| formula | case | theory | remark | result |
|---|---|---|---|---|
| (Sc, Nb) co-doped monoclinic ZrO₂ (P21/c) with 3.12% Sc and 3.12% Nb on the cation sites | cell and ions relaxed to zero stress, single Zr₃₀ScNbO₆₄ SQS cell | hybrid DFT (HSE06) | - | mean static permittivity (at fixed strain) 19.6; lowest principal static permittivity (at fixed strain) 16.4; middle principal static permittivity (at fixed strain) 20.3; highest principal static permittivity (at fixed strain) 22.1 |
| polar orthorhombic (Pca21) HfO2 with Co on 3.12% of the cation sites and compensating vacancies on 1.56% of the O sites | stress-free, one quasi-random Hf31CoO63 cell | r²SCAN+rVV10 | - | mean static permittivity (at fixed strain) 20.8; static permittivity along the long axis a (at fixed strain) 18.7; static permittivity along b (at fixed strain) 22.1; static permittivity along the polar axis c (at fixed strain) 21.7 |
| Al/V co-substituted anatase TiO₂ with 1 Al and 1 V on the Ti sublattice per 16 f.u. | most stable configuration found, cell and ions fully relaxed, P1 symmetry, ideal anatase axes (a ≤ b), single-domain response at fixed strain, T = 0 K | r²SCAN+rVV10 with PBEsol's Born charges and ε∞ | this method missed its lab check; the cell is polar, so this may be a frozen ferroelectric's response | mean static permittivity 42.9; static permittivity along a 50.3; static permittivity along b 48.9; static permittivity along c 29.6 |
| anatase TiO₂ with 3 Ti replaced by Hf in a supercell of 8 formula units | single quasirandom P2 supercell at zero stress, a ≤ b along the ideal anatase axes, single-domain state at 0 K with strain held fixed | r²SCAN+rVV10 with PBEsol's Born charges and ε∞ | this method missed its lab check; a very soft mode makes the permittivity uncertain along one axis | mean static permittivity 93.6; static permittivity along a 129; static permittivity along b 129; static permittivity along c 22.3 |
| rutile-type TiO₂ with 2 substitutional Ga on the Ti sublattice and 1 vacancy on the O sublattice per 8-formula-unit cell | most stable structure found, P1 symmetry, monodomain (110) film epitaxially constrained to SnO₂, axes referred to ideal rutile with a ≤ b, evaluated at fixed strain and 0 K | DFT (PBEsol) | the same calculation in r2SCAN+rVV10 missed its lab check; for one orientation of the dopants; the cell is polar, so this may be a frozen ferroelectric's response; undoped rutile TiO2 comes out much too soft | mean static permittivity 38.2; static permittivity normal to the film 35.0; static permittivity along a 35.0; static permittivity along b 38.3; static permittivity along c 41.2 |
| polar orthorhombic (Pca21) Hf0.5Zr0.5O2 with Fe on 6.25% of the cation sites and compensating vacancies on 1.56% of the O sites | stress-free, one quasi-random Hf15Zr15Fe2O63 cell | r²SCAN+rVV10 | - | mean static permittivity (at fixed strain) 24.1; static permittivity along the long axis a (at fixed strain) 20.2; static permittivity along b (at fixed strain) 25.0; static permittivity along the polar axis c (at fixed strain) 27.0 |
| Pca2₁ Hf₀.₅Zr₀.₅O₂ | (111) epitaxial film, +1% biaxial strain, alloy modeled by one Hf₁₆Zr₁₆O₆₄ SQS | r²SCAN+rVV10 | not checked against measurements | mean static permittivity (at fixed strain) 23.9; static permittivity normal to the film (at fixed strain) 23.2; mean optical permittivity 4.90; static permittivity along the long axis a (at fixed strain) 20.6; static permittivity along b (at fixed strain) 26.0; static permittivity along the polar axis c (at fixed strain) 25.0 |
| rutile TiO2 | (100) film at -3% biaxial strain, space group Pnnm, the ideal rutile cell's axes, single domain at 0 K and fixed strain | DFT (LDA) | the same calculation in r2SCAN+rVV10 missed its lab check; undoped rutile TiO2 comes out much too soft | mean static permittivity 135; static permittivity normal to the film 165; static permittivity along a 165; static permittivity along b 90.2; static permittivity along c 151 |
| tetragonal (P42/nmc) Hf0.5Zr0.5O2 with La on 12.5% of the cation sites and compensating vacancies on 3.12% of the O sites | clamped to the polar phase's (001) plane at 0% biaxial strain, in its own lowest orientation, one quasi-random Hf14Zr14La4O62 cell | r²SCAN+rVV10 | this method missed its lab check; the tetragonal cell is distorted, and is tetragonal only on average | mean static permittivity (at fixed strain) 29.3; static permittivity normal to the film (at fixed strain, with its fourfold axis in the film's plane) 30.1; lowest principal static permittivity (at fixed strain) 27.1; middle principal static permittivity (at fixed strain) 30.2; highest principal static permittivity (at fixed strain) 30.6 |
| tetragonal (P42/nmc) Hf0.5Zr0.5O2 with Mn on 6.25% of the cation sites and compensating vacancies on 3.12% of the O sites | stress-free, one quasi-random Hf15Zr15Mn2O62 cell | DFT (r2SCAN) | the same calculation in r2SCAN+rVV10 missed its lab check | mean static permittivity (at fixed strain) 46.6; lowest principal static permittivity (at fixed strain) 20.3; middle principal static permittivity (at fixed strain) 42.4; highest principal static permittivity (at fixed strain) 77.0 |
| polar orthorhombic (Pca21) Hf0.5Zr0.5O2 with Y on 18.8% of the cation sites and compensating vacancies on 4.69% of the O sites | stress-free, one quasi-random Hf13Zr13Y6O61 cell | DFT (r2SCAN) | the polar phase is strongly distorted; a more distorted form of the stress-free polar phase is lower | mean static permittivity (at fixed strain) 25.9; static permittivity along the long axis a (at fixed strain) 21.5; static permittivity along b (at fixed strain) 24.7; static permittivity along the polar axis c (at fixed strain) 31.3 |
| tetragonal (P42/nmc) phase of Hf₀.₅Zr₀.₅O₂ doped with Ni on 6.25% of cation sites, with 3.12% of the O sites vacant for charge compensation | cell and ions relaxed to zero stress, single Hf₁₅Zr₁₅Ni₂O₆₂ SQS cell | r²SCAN+rVV10 | this method missed its lab check; the tetragonal cell is distorted, and is tetragonal only on average | mean static permittivity (at fixed strain) 37.0; lowest principal static permittivity (at fixed strain) 19.6; middle principal static permittivity (at fixed strain) 37.0; highest principal static permittivity (at fixed strain) 54.5 |
| tetragonal (P42/nmc) phase of HfO₂ doped with Mn on 6.25% of cation sites, with 3.12% of the O sites vacant for charge compensation | cell and ions relaxed to zero stress, single Hf₃₀Mn₂O₆₂ SQS cell | DFT (LDA) | the same calculation in r2SCAN+rVV10 missed its lab check; the tetragonal cell is distorted, and is tetragonal only on average | mean static permittivity (at fixed strain) 27.3; lowest principal static permittivity (at fixed strain) 23.9; middle principal static permittivity (at fixed strain) 26.9; highest principal static permittivity (at fixed strain) 31.0 |
| Ce-doped m-Hf₀.₅Zr₀.₅O₂ (P21/c), 12.5 cat% Ce | cell and ions relaxed to zero stress, single Hf₁₄Zr₁₄Ce₄O₆₄ SQS cell | DFT (LDA) | - | mean static permittivity (at fixed strain) 20.1; lowest principal static permittivity (at fixed strain) 17.0; middle principal static permittivity (at fixed strain) 20.6; highest principal static permittivity (at fixed strain) 22.8 |
| Mg-doped monoclinic Hf₀.₅Zr₀.₅O₂ (P21/c) with Mg on 3.12% of cation sites and charge-compensating vacancies on 1.56% of O sites | epitaxially strained to the (001) plane of the polar phase at +3% biaxial strain, in its own lowest-energy orientation, single Zr₁₆Hf₁₅MgO₆₃ SQS | r²SCAN+rVV10 | not checked against measurements | mean static permittivity (at fixed strain) 18.6; static permittivity normal to the film (at fixed strain, with its long axis in the film's plane and its twofold axis in the film's plane) 20.4; mean optical permittivity 4.64; lowest principal static permittivity (at fixed strain) 15.9; middle principal static permittivity (at fixed strain) 19.5; highest principal static permittivity (at fixed strain) 20.5 |
| Nd-doped monoclinic Hf₀.₅Zr₀.₅O₂ (P21/c) with Nd on 12.5% of cation sites and charge-compensating vacancies on 3.12% of O sites | cell and ions relaxed to zero stress, single Hf₁₄Zr₁₄Nd₄O₆₂ SQS cell | DFT (LDA) | - | mean static permittivity (at fixed strain) 18.6; lowest principal static permittivity (at fixed strain) 15.9; middle principal static permittivity (at fixed strain) 19.2; highest principal static permittivity (at fixed strain) 20.8 |